Calculated properties

Nb2RhCu3Al2 (space group P3m1, No. 156)
functional: r2SCAN meta-GGA
density: 7.591 g/cm³
mean distance to the nearest neighbour: 2.522 Å
lattice constant a: 4.133 Å
lattice constant c: 7.885 Å
mean distance from the Nb site to its 14 nearest neighbours: 2.868 Å

BeCdHgSe3 (space group P3m1), -0.5% biaxial strain in the (0001) plane
functional: r2SCAN meta-GGA
electron effective mass: 0.09 electron masses

MoGa2 (space group P6222, No. 180)
functional: GGA-PBEsol
formation energy: -0.02 eV per atom

Y2Se3 (space group R-3)
functional: HSE06 hybrid DFT
computed band gap: 2.70 eV

C4Br2F6Te (space group C2/c), at 4.5 GPa
functional: r2SCAN+D3(BJ)
hole mass (harmonic mean over directions): 1.539 m_e

Fe5Co3PtNi (space group P4mm)
functional: GGA-PBEsol
lattice constant a: 2.688 Å
lattice constant c: 15.86 Å
density: 10.29 g/cm³
mean distance to the nearest neighbour: 2.442 Å

Nb2IrAl5 (space group C2/m, No. 12)
functional: HSE06 hybrid DFT
formation energy: -0.37 eV per atom

GaAl4SbAs4 (space group Imm2)
functional: PET-OMAD-S (machine-learned potential)
elastic Debye temperature: 332.1 K